DFT results

non-crystalline InGaZnO4 formed by cooling at 270 kelvin per picosecond, In atom (bonded to 6 O; 3.48 Å from the defect) at interstitial H (charge +1; as a hydroxyl; nearest metals Zn at 2.6 Å, Ga at 2.7 Å, In at 2.7 Å, Zn at 2.7 Å and Zn at 2.8 Å) by r²SCAN (remark: not checked against measurements; a learned potential made the glass; without the cell's charged background, about 0.2 eV higher per unit of positive charge; with the core hole its sign may differ) => ΔEB(In 1s, initial state) with respect to the pristine-film In average 0.13 eV, defect-induced initial-state shift in the In 1s binding energy of the same atom 0.04 eV